First-principles data

compound & space group & theory & formation energy [eV per atom] \\
\hline
Cs2PdSe2 & Immm, #71 & PET-OMAD-S (machine-learned potential) & -0.92 \\